Calculated properties

## Mg2ScZn (F-43m)
OFR2 results
electronic density of states near the Fermi level (within about 0.4 eV): 0.413 states/eV per atom

## Al5Rh4Ta (P4/mmm, #123)
PBEsol results
electronic density of states near the Fermi level (within about 0.4 eV): 0.327 states/eV per atom

## Au3Co2Hf3 (P-62m, #189)
HSE06 results
electronic density of states near the Fermi level (within about 0.4 eV): 0.425 states/eV per atom

## ordered Mg0.5Hg0.5SnTe2 (P2/m, #10), neutral Li in an interstitial position, 32 atoms per supercell
SCAN results
electronic density of states near the Fermi level (within about 0.4 eV): 0.292 states/eV per atom

## ordered Ta0.5Nb0.5TiAl2 (I4/mmm, #139)
HSE06 results
electronic density of states near the Fermi level (within about 0.4 eV): 0.469 states/eV per atom

## W3Nb13 (Amm2, #38)
HISS results
electronic density of states near the Fermi level (within about 0.4 eV): 0.989 states/eV per atom

## ordered Sr0.75Ca0.25Al2 (Cm, #8), neutral missing Sr atom (next to 12 Al, 3 Ca and 1 Sr), 36 atoms per supercell
HSE06 results
electronic density of states near the Fermi level (within about 0.4 eV): 0.427 states/eV per atom

## SnPd5 (C2/m, #12), substitutional Pt impurity at the Pd site (site 3 of 3), 1-in-30 replacement
SOGGA results
electronic density of states near the Fermi level (within about 0.4 eV): 0.813 states/eV per atom

## Y8GaSb3Te4 (R-3m), Sn substituting for Sb, 1 in 6
r²SCAN results
electronic density of states near the Fermi level (within about 0.4 eV): 0.270 states/eV per atom

## Rh2AsSb (P21/c), Bi substituting for As, 25% Bi
rev-vdW-DF2 results
electronic density of states near the Fermi level (within about 0.4 eV): 0.525 states/eV per atom

## SnIn2PdCu5Sb (Pm, #6)
r²SCAN results
electronic density of states near the Fermi level (within about 0.4 eV): 0.270 states/eV per atom
energy of mixing ΔE_mix (reference states: Cu6In2SnSb and Pd6In2SnSb, both in space group Pmm2): -31.79 meV/atom

## NbTa3Hf3C7 (I4mm, #107), substitutional P impurity at the C site (site 1 of 7), 7.14% P doping
PBEsol results
electronic density of states near the Fermi level (within about 0.4 eV): 0.281 states/eV per atom

## Al2Ni3Sr (P6/mmm, #191), substitutional Ge impurity at the Al site, 1-in-12 replacement
r²SCAN results
electronic density of states near the Fermi level (within about 0.4 eV): 0.438 states/eV per atom

## VTi2HfSi8 (P1, #1), neutral missing Ti atom (site 2 of 2), 36 atoms per supercell
HSE06 results
electronic density of states near the Fermi level (within about 0.4 eV): 0.237 states/eV per atom

## ordered PtSe1.8Te0.2 (P1, #1)
TASK results
electronic density of states near the Fermi level (within about 0.4 eV): 0.211 states/eV per atom

## Sn3Pt12Ti (P4/mmm, #123)
r²SCAN results
electronic density of states near the Fermi level (within about 0.4 eV): 0.336 states/eV per atom

## Au3PdLa2Ge4 (P4mm, #99), substitutional Pt impurity at the Au site (5-fold site), 1-in-12 replacement
HSE12s results
electronic density of states near the Fermi level (within about 0.4 eV): 0.325 states/eV per atom

## Fe2MoV5 (I4/mmm, #139)
r2SCAN+rVV10 results
electronic density of states near the Fermi level (within about 0.4 eV): 0.648 states/eV per atom

## CaNi6As4 (P-6m2), Zn substituting for Ni (11-fold site), 1 in 18
HSE06 results
electronic density of states near the Fermi level (within about 0.4 eV): 0.323 states/eV per atom

## Hf4BN2 (Cmcm, #63)
r²SCAN results
electronic density of states near the Fermi level (within about 0.4 eV): 0.333 states/eV per atom

## ordered ScHf0.75Zr0.25N2 (R-3m, #166), substitutional C impurity at the N site (next to 2 Hf, 3 Sc and 1 Zr), 1-in-16 replacement
HSE06 results
electronic density of states near the Fermi level (within about 0.4 eV): 0.179 states/eV per atom

## Pt6Mg2B (Fm-3m, #225), neutral missing Mg atom, 36 atoms per supercell
AM05 results
electronic density of states near the Fermi level (within about 0.4 eV): 0.576 states/eV per atom

## Pt3VSe5Te3 (P3m1, #156), substitutional In impurity at the Pt site (site 3 of 3), 1-in-9 replacement
rVV10 results
electronic density of states near the Fermi level (within about 0.4 eV): 0.484 states/eV per atom
spin polarization P close to the Fermi level: 38.50 %
net spin magnetic moment per cell: 4.24 μ_B
largest local spin magnetic moment μ_spin: 1.678 μ_B

## Hf4SnAsN2 (P-6m2)
HLE17 results
remark: doubtful
electronic density of states near the Fermi level (within about 0.4 eV): 0.417 states/eV per atom